First-principles data

With r²SCAN+rVV10, we obtain for a (110) slab of NiPdBe (P4/nmm) a work function φ of 5.03 eV. Calculations on a (111) slab of ZrCuSi (Pnma) with r2SCAN yield a work function φ of 3.41 eV. Calculations on a (110) slab of NbGa2Al (I4/mmm) with r2SCAN yield a work function φ of 4.08 eV. Calculations on a (110) slab of Y3InS (Pnma) with r²SCAN+rVV10 yield a work function φ of 3.06 eV. With PBEsol, we obtain for a (201) slab of La3BC2N (Cmcm) a work function φ of 2.17 eV. Calculations on a (111) slab of CoZn3 (Pm-3m) with r²SCAN+rVV10 yield a work function φ of 4.58 eV. With r2SCAN, we obtain for a (100) slab of CaCu4Al (Cmmm) a work function φ of 3.77 eV. Calculations on a (110) slab of Mg2Ir5ZnB2 (P4/mbm) with r2SCAN yield a work function φ of 4.40 eV. With r2SCAN, we obtain for the (110) surface of HfGe (Pnma) a work function φ of 3.74 eV. Calculations on a (0001) slab of Re3Pt4 (P6_3/m) with r2SCAN yield a work function φ of 5.34 eV. Calculations on a (110) slab of Fe2Co (P4/mmm) with r2SCAN yield a work function φ of 4.86 eV. Calculations on a (101) slab of LaVC2 (Pnma) with r2SCAN yield a work function φ of 2.14 eV.